Simulation summary

r2SCAN+rVV10 run on barium cobalt oxide (Ba2CoO3) (Immm) finished: volumetric mass density = 6.17 g/cm3, formation energy with respect to competing phases = 31 meV per atom, cohesive energy of the solid = 5.30 eV per atom
r2SCAN+rVV10 run on BaSnS2 (P21/c) finished: volumetric mass density = 4.61 g/cm3, formation energy with respect to competing phases = -15 meV per atom, cohesive energy of the solid = 4.47 eV per atom [experiment: density 4.6298 g/cm³ (monoclinic, X-ray density)]